Calculated properties

crystal	space group	case	theory	remark	result	measured
VSnSe4	-	2D form	PBEsol	-	length of lattice vector a 3.464 Å; length of lattice vector b 6.573 Å; mean nearest-neighbor separation 2.521 Å; geometric thickness (center to center of the outermost atoms) 3.123 Å; minimum distance from Se to its nearest neighbors 2.469 Å; longest Se–neighbour distance in the first coordination sphere 2.723 Å	-
cubic Cu2AuAl	Fm-3m, no. 225	external pressure of 5 GPa	EAM (force field)	-	volume per atom 14 Å³ per atom	-
GaAl3N4	P-43m	-	PBEsol	-	volume per atom 11 Å³ per atom	-
NbSnSe4	-	2D form	PBEsol	-	electronic DOS in a window of about ±0.2 eV centered on the Fermi energy 0.438 states/eV per atom	-
hexagonal ordered WS1.5Te0.5	P-6m2, no. 187	P3m1 chemical order, 15% hetero-pairs	vdW-DF-cx	doubtful: it includes the strain energy of another functional's geometry	formation energy from the elements -0.7 eV/atom	-
alpha-quartz silica	-	ε_[0001] = -1.2%, uniaxial	PBEsol	-	εs 5	unstrained SiO2 (quartz, P3121): static permittivity 4.5 (at 1.8 GHz)
Cs2ClBr	P4/mmm	+2.4% biaxial strain in the (001) plane	PET-OMAD-S (machine-learned potential)	-	volume per atom 37 Å³ per atom	-
orthorhombic Sb3N5	Imm2, no. 44	-	PET-OMat-S (machine-learned potential)	doubtful: it relaxed to a cell whose proportions differ from the given one's by over 8%; without LO-TO splitting	highest-frequency Γ mode without LO–TO splitting 811 cm-1	-
SnCdSe2	-	sheet	WC	-	electron effective mass 0.32 m0	-
tetragonal Pb2FeNbO6	P4/mmm, no. 123	ε_[001] = +2%, uniaxial	PBE	not the ground state	average transverse strain -0.482 %	-
tetragonal Ba2PbSnO6	P4/mmm, no. 123	-	SevenNet-l3i5 (machine-learned potential)	-	isotropic shear modulus μ (Hill approximation) 71.57 GPa; Young's modulus (Voigt–Reuss–Hill average) 178.0 GPa; elastic stiffness constant C11 222.1 GPa; elastic stiffness constant C12 62.66 GPa; elastic stiffness constant C13 62.94 GPa; elastic stiffness constant C33 220.4 GPa	-
tetragonal TiWRu2	P4/mmm, no. 123	-3% (001) biaxial strain	MACE-MPA-0 (machine-learned potential)	-	strain energy 34.94 meV/atom; average in-plane stress (tensile positive) -13.21 GPa	-